DFT results

Within DD-PBE0 on HSE06 geometries, the Nb–Al complex (NbHf–AlHf) in m-hafnium(IV) oxide (charge -1, spin 1/2, about C1 symmetry, nucleus: O with 1 Al at 2.10 Å, 2 Hf at 2.15 to 2.35 Å and 1 Nb at 2.24 Å, 2.24 Å from the atom with the most spin) (remark: the sign means little, as η is near 1) is found to have a nuclear quadrupole coupling constant of ¹⁷O of 1.55 MHz.

Ga on Al's site next to Ga on Al's site in α-Al2O3 in R-3c (charge +1, spin 1/2, about C1 symmetry, nucleus: O with 4 Al at 1.89 to 2.08 Å, 2.42 Å from the atom with the most spin) was studied in r²SCAN on HSE06 geometries, where its nuclear quadrupole coupling constant of ¹⁷O equals -2.54 MHz and its Voronoi spin population of the atom equals 0.247 electrons.